DFT results

Formula & Space group & System & Theory & Remark & ΔP_min, lowest principal value of the transition-state elastic dipole tensor less the orientational average of the ground-state one (P > 0 for expansion) [eV] & Intermediate principal component of the activation elastic dipole, saddle point minus orientation-averaged ground state (positive if it expands the crystal) [eV] & ΔP_max, largest principal elastic dipole of the transition state after subtracting the orientation-averaged ground-state dipole (positive for dilatation of the crystal) [eV] \\
\hline
β-silicon nitride & P6₃/m & diffusion of interstitial Ag, path: the lowest for long-range travel along one line, charge 0 & r2SCAN & the supercell may bias an open shell's anisotropy; not checked against measurements & -0.8 & 0.4 & 0.4 \\
HfO2 & Pca21 & In migration by the interstitial mechanism, path: the lowest for long-range travel along one line, charge +3 & HSE06 & depends on the cell's size; not checked against measurements & -16.7 & -1.0 & 21.0 \\
beta-gallium(III) oxide & C2/m & diffusion of the Hf_Ga-Vac_Ga complex, path: the lowest for long-range travel along one line, charge -2 & HSE06 & depends on the cell's size; not checked against measurements & -6.0 & 0.7 & 16.5 \\
4H-SiC & P63mc & Pt migration by the interstitial mechanism, path: the lowest for long-range travel within one plane, charge +2 & r2SCAN & a rival form or path lies close; not checked against measurements & -12.6 & 3.2 & 8.5 \\
HZO & Pc & diffusion of interstitial Cu, an ordered alloy, path: the lowest for long-range travel along one line, charge +1 & r2SCAN & a rival form or path lies close; not checked against measurements & -2.5 & 1.8 & 13.1 \\
hexagonal gallium nitride & - & diffusion of the Sc_Ga-Vac_Ga complex, path: the lowest for long-range travel within one plane, charge -3 & r2SCAN & a rival form or path lies close; not checked against measurements & -12.5 & 0.1 & 5.0 \\
wurtzite aluminum nitride & P6₃mc & diffusion of interstitial C, path: the lowest for long-range travel within one plane, charge +2 & PBEsol & a rival form or path lies close; not checked against measurements & -13.0 & -2.4 & -0.6 \\